Calculated properties

At the MS2 level, Ge2Ga2Te5 in No. 164 (remark: doubtful: it includes the strain energy of another functional's geometry) shows an E_form of -0.1 eV per atom.